Formula  Symmetry  Case  Theory  ¹⁹F isotropic hyperfine interaction A_iso [MHz]  Anisotropic ¹⁹F hyperfine constant b (A∥ = a + 2b) [MHz]  Spin density integrated over the atom's Voronoi cell [electrons]
θ-Al2O3  C2/m  complex formed by an oxygen vacancy and a substitutional fluorine impurity at the oxygen site, charge 0, spin 1/2, on the O site with 3 Al at a mean 1.83 Å and the O site with 3 Al at a mean 1.79 Å, about C1 symmetry, nucleus: F with 3 Al at 1.92 to 2.14 Å, part of the defect, 2.14 Å from the atom with the most spin  DD-PBE0 on HSE06 geometries  312  22.5  0.035